With HSE06 on r²SCAN geometries, we obtain for a Zn atom (bonded to 4 O; 2.04 Å from the defect) at an O vacancy (charge 0; the missing O was bonded to 2 In and 1 Zn; nearest metals In at 1.8 Å, In at 1.9 Å, Zn at 2.0 Å, Ga at 3.0 Å and Zn at 3.4 Å) in amorphous InGaZnO4 (cooled at 3 K/ps) (remark: such values missed their lab check; a learned potential made the glass) a C_Q (e²qQ/h) of ⁶⁷Zn of 28.1 MHz.